Crystal	System	Theory	Distance from Fe to P (the 4 nearest P) [Å]	Stretching force constant between Fe and P (the 4 nearest P) [eV/Å²]
zinc-blende AlP	iron substitutional on aluminum (Fe(Al)), uncharged, 5 unpaired e⁻	hybrid DFT (HSE06)	2.37	5.8